Calculated properties

| formula | symmetry | system | functional | result | lab value |
|---|---|---|---|---|---|
| ordered Ta2W9Sb0.5P0.5 | #99 | - | PBEsol | compression modulus 265 GPa | - |
| KAgCO3 | #73 | - | r2SCAN | ρ 4.00 g/cm3; energy relative to the most stable decomposition products -42 meV per atom; energy of cohesion 4.73 eV/atom | KAgCO3 (phase not stated): density = 3.769 g/cm³ |
| Ga36AsN35 | #6 | - | r2SCAN | ΔEf -0.6 eV/atom | - |
| MgPt2Te2 | #166 | - | r2SCAN | ΔEf -0.5 eV/atom | - |
| Sm18Si4As17 | #156 | - | r2SCAN | V/N 25 Å3/atom | - |
| NaHfAu2 | #129 | - | r2SCAN | ΔEf -0.3 eV/atom | - |
| ordered Mg0.5Zn0.5Te | #115 | (001) face | r2SCAN | surface energy 0.4 J m⁻² | - |
| Ga2S3 | Cmc21 | (310) surface | r2SCAN | surface energy 0.5 J m⁻² | - |
| La4HfN5 | R-3m | (10-14) surface | r2SCAN | vacuum work function 2.4 eV | - |
| Mg2InAsTe2 | Cmc21 | - | HSE06 | calculated band gap 2.3 eV | - |
| Rb3BO3 | #14 | - | r2SCAN | ρ 3.96 g/cm3; energy relative to the most stable decomposition products 6 meV per atom; energy of cohesion 4.46 eV/atom | - |
| CaMgS2 | #156 | - | r2SCAN+rVV10 | shear modulus 17 GPa; E-modulus 47 GPa | - |
| Ta2W2As | #99 | - | r2SCAN | minimum plasma frequency over all directions 3.34 eV; intraband plasma frequency maximised over crystal directions 4.35 eV; plasma frequency ωp along a 4.35 eV; ωp,b 4.35 eV; intraband plasma frequency for c-axis polarisation 3.34 eV; root mean square Fermi velocity 5.68 10⁵ m/s | - |
| Ba2AlNbO6 | #186 | - | r2SCAN | shear modulus 92 GPa; E-modulus 231 GPa | - |
| Mn3WN4 | #31 | compare: mixture | RPBE | volume V from the Hammer–Hansen–Nørskov functional (RPBE) 12.80 Å3/atom; formation energy computed using the RPBE functional -0.215 eV/atom; maximum atomic moment m_max at the RPBE level 3.51 μ_B | - |
| BaBiO3 | P21/c | - | r2SCAN | shear modulus 31 GPa; E-modulus 81 GPa | - |
| Ba2LaC10O3 | #25 | - | r2SCAN | ρ 4.23 g/cm3; energy relative to the most stable decomposition products 7 meV per atom; energy of cohesion 6.91 eV/atom; Fermi-level density of states 0.18 per eV per atom | - |
| ZnGa2GeAsP3 | #8 | - | r2SCAN | ΔEf -0.4 eV/atom | - |
| PbMgAl2Mo3O11 | P63mc | - | HSE06 | calculated Eg (direct) 2.30 eV; calculated band gap in the presence of spin-orbit coupling 2.18 eV | - |
| Li5CuS3 | C2/c | - | HSE06 | calculated band gap 3.5 eV | - |
| Sc3SeS2 | Immm | (010) surface | r2SCAN | vacuum work function 2.9 eV | - |
| α-PbO2-type GeO2 | Pbcn | - | r2SCAN+rVV10 | energy separation to the next conduction band at the CBM 3.91 eV; closest approach in energy of the top valence band to the next lower band around the VBM 0.03 eV; lowest hole effective mass in any crystal direction 0.89 mₑ; largest principal effective mass of holes 13.03 mₑ; magnitude of the exchange splitting of the valence band edge 0.00 eV; splitting between the top two valence bands at the VBM 0.15 eV | - |
| GaSnTaO6 | #102 | - | r2SCAN | ΔEf -2.4 eV/atom | - |
| Ba3BiO5 | #12 | - | r2SCAN | compression modulus 77 GPa | - |